Computed values

According to PET-MAD-S 1.6 (machine-learned potential), Ge$_{\mathrm{V}}^{0}$ (site 2 of 3) in trigonal C2 Ge2 Ti1 V3 (P3m1, no. 156) (32-site supercell, all Δμ = 0 relative to the elemental phases) has a formation energy of 4.29 eV. At the PBEsol level, a neutral Te vacancy (site 7 of 8) in MgCd6HgTe8 (P1) (32-atom cell, from the pure elements) shows a formation energy of 2.56 eV. At the MACE-MPA-0 (machine-learned potential) level, O$_{\mathrm{i}}^{0}$ in tetragonal N3 Zr4 (I4/mmm, no. 139) (35-atom supercell, N-rich conditions) shows a formation energy of -4.57 eV. According to r2SCAN+D3(BJ)-ATM, a neutral In-on-P antisite in In5GaP4Sb2 (C222) (24-atom cell, from the pure elements) has a formation energy of 2.15 eV.